Q: What does r2SCAN give for WNi2 [Immm] (-1% equibiaxial strain in (001))?
A: The density of states within about 0.2 eV of the Fermi level is 0.557 states/eV per atom, the mean Fermi velocity is 4.383 10⁵ m/s, the energy relative to the unstrained cell is 3.891 meV/atom and the mean in-plane stress, positive in tension is -5.276 GPa.

Q: What does PBEsol give for InGa2Ge [P4/mmm] (remark: doubtful)?
A: The density of states within about 0.2 eV of the Fermi level is 0.373 states/eV per atom and the mean Fermi velocity is 11.93 10⁵ m/s.

Q: What does HSE06 give for La2Ru2GeSi [P4mm] (at 2 GPa)?
A: The density of states within about 0.2 eV of the Fermi level is 0.638 states/eV per atom.

Task: estimate the r2SCAN result for VNi [P2_1/m] (-1.6% uniaxial deformation along [010]).
Answer: density of states within about 0.2 eV of the Fermi level 1.167 states/eV per atom, mean Fermi velocity 2.588 10⁵ m/s, energy relative to the unstrained cell 2.972 meV/atom and uniaxial stress, positive in tension -5.086 GPa

Task: estimate the HLE17 result for Pt3SiGe4 [R3m].
Answer: density of states within about 0.2 eV of the Fermi level 0.395 states/eV per atom

Task: estimate the HSE06 result for CdGeSe2 [P4/mmm].
Answer: density of states within about 0.2 eV of the Fermi level 0.065 states/eV per atom, shear modulus (Hill average) 37.13 GPa, Young's modulus (Hill average) 93.89 GPa, elastic constant C11 114.0 GPa, elastic constant C12 55.15 GPa and elastic constant C13 28.77 GPa

Q: What does r²SCAN+D4 give for SrMgZn [P4/nmm]?
A: The density of states within about 0.2 eV of the Fermi level is 0.647 states/eV per atom.

Q: What does r²SCAN+SOC give for GdYIr3Ga [R3m] (at 12 GPa)?
A: The density of states within about 0.2 eV of the Fermi level is 0.520 states/eV per atom, the largest spin moment on one atom is 6.791 μB and the largest orbital moment on one atom, in size is 0.011 μB.

Task: estimate the r2SCAN result for WReTe4 [R3m].
Answer: density of states within about 0.2 eV of the Fermi level 0.456 states/eV per atom

Q: What does TPSS give for Sc2Zn [I4/mmm] (using the Hf2Zn cell parameters)?
A: The density of states within about 0.2 eV of the Fermi level is 1.342 states/eV per atom and the mean Fermi velocity is 1.877 10⁵ m/s.

Q: What does HSE06 give for Sc2CuGa3 [P3m1] (on the lattice of Sc2AuGa3)?
A: The density of states within about 0.2 eV of the Fermi level is 0.170 states/eV per atom.

Task: estimate the PBEsol result for Nb2Pt [I4/mcm].
Answer: density of states within about 0.2 eV of the Fermi level 0.940 states/eV per atom, shear modulus (Hill average) 90.45 GPa, Young's modulus (Hill average) 239.6 GPa, elastic constant C11 333.7 GPa, elastic constant C12 194.7 GPa and elastic constant C13 136.0 GPa

Q: What does v2-sregTM give for HfNbTi2C4 [P2/m]?
A: The density of states within about 0.2 eV of the Fermi level is 0.235 states/eV per atom.

Task: estimate the r2SCAN result for NbWTiC3 [P3m1].
Answer: density of states within about 0.2 eV of the Fermi level 0.441 states/eV per atom

Task: estimate the PBEsol result for WRu2Si [P4/mmm].
Answer: density of states within about 0.2 eV of the Fermi level 0.574 states/eV per atom, mean Fermi velocity 5.292 10⁵ m/s, shear modulus (Hill average) 154.2 GPa, Young's modulus (Hill average) 397.4 GPa, elastic constant C11 568.1 GPa and elastic constant C12 138.6 GPa

Q: What does r2SCAN give for MgIn3O [Pm-3m]?
A: The density of states within about 0.2 eV of the Fermi level is 0.420 states/eV per atom.